Calculated properties

crystal	symmetry	method	mean electron mass [m_e]
monoclinic NbRb3SeSTe2	Cm	PBEsol	0.98
monoclinic ordered Sn0.5Si0.5O2	Pc	r2SCAN	0.65